First-principles data

Formula & Space group & Method & Result \\
\hline
CaSc2ZrO6 & R-3 & r²SCAN & elastic tensor component C13 75.06 GPa; elastic tensor component C33 239.3 GPa; elastic tensor component C44 65.56 GPa; Hill-averaged Poisson ratio 0.273; speed of sound (longitudinal, polycrystalline) 7.876 km/s; polycrystalline shear wave velocity 4.398 km/s \\
Rb3HCl2 & P-3m1 & GAM & elastic tensor component C13 10.66 GPa; elastic tensor component C33 23.34 GPa; elastic tensor component C44 10.84 GPa; Hill-averaged Poisson ratio 0.269; speed of sound (longitudinal, polycrystalline) 3.068 km/s; polycrystalline shear wave velocity 1.725 km/s \\
BaPbTe2 & R-3m & GGA-PBEsol & elastic tensor component C13 31.18 GPa; elastic tensor component C33 54.65 GPa; elastic tensor component C44 33.34 GPa; Hill-averaged Poisson ratio 0.278; speed of sound (longitudinal, polycrystalline) 3.108 km/s; polycrystalline shear wave velocity 1.723 km/s \\
ScTiP2 & P4/mmm & GGA-PBEsol & elastic tensor component C13 37.46 GPa; elastic tensor component C33 297.7 GPa; elastic tensor component C44 53.67 GPa; directionally averaged bare plasma frequency 4.661 eV; Drude ħω_p (ab-plane component) 4.439 eV; ωp ∥ c 5.075 eV \\
MgSc2Se4 & I-42m & GGA-PBEsol & elastic tensor component C13 19.32 GPa; elastic tensor component C33 29.57 GPa; elastic tensor component C44 10.91 GPa; Hill-averaged Poisson ratio 0.357 \\
TaBrCl & P3m1 & DFT-LDA & elastic tensor component C13 16.53 GPa; elastic tensor component C33 47.24 GPa; elastic tensor component C44 2.64 GPa; Hill-averaged Poisson ratio 0.383 \\
RbYIn2I6 & R3 & GGA-PBEsol & elastic tensor component C13 9.43 GPa; elastic tensor component C33 11.24 GPa; elastic tensor component C44 4.40 GPa; Hill-averaged Poisson ratio 0.414; speed of sound (longitudinal, polycrystalline) 1.829 km/s; polycrystalline shear wave velocity 0.701 km/s \\
Zr2Sn3S10 & P-3m1 & rVV10 & elastic tensor component C13 13.73 GPa; elastic tensor component C33 36.89 GPa; elastic tensor component C44 9.47 GPa; Hill-averaged Poisson ratio 0.254 \\
LiAgTa2Se6 & R3 & GGA-PBEsol & elastic tensor component C13 46.07 GPa; elastic tensor component C33 93.52 GPa; elastic tensor component C44 15.46 GPa; Hill-averaged Poisson ratio 0.363; speed of sound (longitudinal, polycrystalline) 3.441 km/s; polycrystalline shear wave velocity 1.595 km/s \\
CsInO2 & R-3m & GGA-PBEsol & elastic tensor component C13 44.00 GPa; elastic tensor component C33 168.2 GPa; elastic tensor component C44 30.73 GPa; Hill-averaged Poisson ratio 0.296; speed of sound (longitudinal, polycrystalline) 4.661 km/s; polycrystalline shear wave velocity 2.510 km/s \\
MgZn6Te7 & R3m & GGA-PBEsol & elastic tensor component C13 28.23 GPa; elastic tensor component C33 88.32 GPa; elastic tensor component C44 17.50 GPa; Hill-averaged Poisson ratio 0.307; speed of sound (longitudinal, polycrystalline) 3.742 km/s; polycrystalline shear wave velocity 1.976 km/s \\
BaPdGe2 & R-3m & GGA-PBEsol & elastic tensor component C13 41.38 GPa; elastic tensor component C33 87.93 GPa; elastic tensor component C44 39.16 GPa; directionally averaged bare plasma frequency 4.047 eV; Drude ħω_p (ab-plane component) 4.488 eV; ωp ∥ c 2.974 eV \\
Sr2MgCu & P4mm & HSE & elastic tensor component C13 14.42 GPa; elastic tensor component C33 40.33 GPa; elastic tensor component C44 11.68 GPa; Hill-averaged Poisson ratio 0.255; speed of sound (longitudinal, polycrystalline) 3.420 km/s; polycrystalline shear wave velocity 1.962 km/s \\
ZrNiP & P-6m2 & GGA-PBEsol & elastic tensor component C13 116.2 GPa; elastic tensor component C33 244.6 GPa; elastic tensor component C44 115.0 GPa; directionally averaged bare plasma frequency 4.436 eV; Drude ħω_p (ab-plane component) 4.343 eV; ωp ∥ c 4.617 eV \\
TaPd & P4/mmm & WC & elastic tensor component C13 170.9 GPa; elastic tensor component C33 377.9 GPa; elastic tensor component C44 126.6 GPa; Hill-averaged Poisson ratio 0.345; speed of sound (longitudinal, polycrystalline) 4.773 km/s; polycrystalline shear wave velocity 2.319 km/s \\
ordered Mg0.5Hg0.5S & R3m & PBEsol+D3(BJ) & elastic tensor component C13 48.26 GPa; elastic tensor component C33 83.51 GPa; elastic tensor component C44 12.30 GPa; Hill-averaged Poisson ratio 0.399; speed of sound (longitudinal, polycrystalline) 4.007 km/s; polycrystalline shear wave velocity 1.641 km/s \\